Computed values

crystal	space group	theory	reflectivity at 450 nm [%]	reflectivity at 550 nm [%]	reflectivity at 633 nm [%]	reflectivity at 650 nm [%]
neptunium monoantimonide	P4/mmm, #123	r2SCAN+rVV10	48	47	47	47
ordered HgTe0.25Se0.5S0.25	I-42m, #121	r2SCAN+rVV10	32	36	34	33